Simulation summary

Task: estimate the r2SCAN+U result for monoclinic Ti₂FeKO₆ (C2/c, No. 15).
Answer: oxygen 2p occupation number per atom 5.0 and band center ε_2p − E_VBM of occupied O states -2.02 eV

Q: What does r2SCAN+rVV10 give for BaAuSb (P-6m2)?
A: The barium 5p occupation number per atom is 6.0, the EF-referenced center of mass of the occupied Ba 5p partial DOS is -14.17 eV, the gold 5d occupation number per atom is 9.8, the EF-referenced center of mass of the occupied Au 5d partial DOS is -5.06 eV, the antimony 5s occupation number per atom is 1.8 and the EF-referenced center of mass of the occupied Sb 5s partial DOS is -9.67 eV.

Task: estimate the r2SCAN+rVV10 result for monoclinic VNp₂Tl₃Se₆ (C2/m, No. 12).
Answer: vanadium 3d occupation number per atom 3.7, EF-referenced center of mass of the occupied V 3d partial DOS -1.26 eV, selenium 4p occupation number per atom 4.5 and EF-referenced center of mass of the occupied Se 4p partial DOS -2.90 eV

Task: estimate the r2SCAN+U result for Tl2PuBr6 (P21/c).
Answer: bromine 4p occupation number per atom 5.2 and band center ε_4p − E_VBM of occupied Br states -1.39 eV

Q: What does r2SCAN give for NiRh4IrGa2 (P4/mmm)?
A: The gallium 4s occupation number per atom is 1.2, the EF-referenced center of mass of the occupied Ga 4s partial DOS is -7.57 eV, the gallium 4p occupation number per atom is 2.2 and the EF-referenced center of mass of the occupied Ga 4p partial DOS is -4.27 eV.

Q: What does r2SCAN+rVV10 give for monoclinic C₄H₁₂AgNSe₅ (Cc, No. 9)?
A: The hydrogen 1s occupation number per atom is 0.6, the band center ε_1s − E_VBM of occupied H states is -6.82 eV, the selenium 4p occupation number per atom is 4.2 and the band center ε_4p − E_VBM of occupied Se states is -2.98 eV.

Q: What does r2SCAN give for La3SnO6 (R-3)?
A: The tin 5p occupation number per atom is 0.9, the band center ε_5p − E_VBM of occupied Sn states is -4.12 eV, the oxygen 2p occupation number per atom is 4.8 and the band center ε_2p − E_VBM of occupied O states is -2.79 eV.

Q: What does r2SCAN give for tetragonal In₄AgZr₅ (P4/mmm, No. 123)?
A: The indium 5p occupation number per atom is 2.3 and the EF-referenced center of mass of the occupied In 5p partial DOS is -2.82 eV.